Experiment gives NiSi (Pnma) a work function of 4.82 eV. Calculations on orthorhombic NiSi(100) (Pmmn, no. 59) (film 8.8 angstroms in thickness) with r2SCAN+rVV10 yield an electron work function of 4.93 eV.
With DFT (PBE), we obtain for the (11-20) surface of BeTiCTe (R3m) (8.4 Å film) (remark: doubtful: the cells may differ in a second way, such as a distortion that only some of them made, so their differences needn't come from the stated change) an electron work function of 4.06 eV.
Calculations on Pb substituting for In in a sheet of InGaSe3 (25% Pb) with DFT (PBE) (remark: doubtful) yield an electron work function of 5.48 eV.
Measurements on NNb (phase not stated) find a work function of 3.92 eV. With DFT (PBE), we obtain for anti-NiAs-type NNb(11-20) (film 7.5 angstroms in thickness) an electron work function of 3.91 eV.
Calculations on a 2D slab of rhombohedral Bi2GeSeTe3 (R3m, no. 160) (2L) with rev-vdW-DF2 (remark: doubtful) yield an electron work function of 4.99 eV.
With vdW-DF, we obtain for the (11-20) surface of MoSiC2 (P3m1) (7.8 Å film) an electron work function of 4.59 eV.
Calculations on orthorhombic GeIrPtSi(010) (Pmn2_1, no. 31) (film 11.0 angstroms in thickness) with DFT (PBEsol) yield an electron work function of 4.84 eV.
With r2SCAN meta-GGA, we obtain for monoclinic GeMo2Si(100) (P2_1, no. 4) (film 14.8 angstroms in thickness) an electron work function of 4.35 eV.